{"compound": "TlHP2O7", "space_group": "P21/c", "method": "r2SCAN shifted to the HSE06 gap", "lowest photon energy with direct absorption coefficient α_dir ≥ 1 μm⁻¹ [eV]": 4.26, "theoretical absorption onset energy minus bandgap [eV]": 0.46, "lowest photon energy with direct absorption coefficient α_dir ≥ 10 μm⁻¹ [eV]": 4.86, "direct optical absorption coefficient α at λ = 589 nm [per μm]": 0.00, "ideal solar cell efficiency for a 0.5 μm thick absorber with direct absorption only [%]": 0.0}
{"compound": "AlCu4", "space_group": "P21/m", "method": "r2SCAN", "ratio of absorption cross-section to particle volume for a small sphere suspended in water at wavelengths of 400 to 700 nm [μm²/μm³]": 28, "ratio of absorption cross-section to particle volume for a small sphere suspended in water at wavelengths of 700 to 1350 nm [μm²/μm³]": 1.8}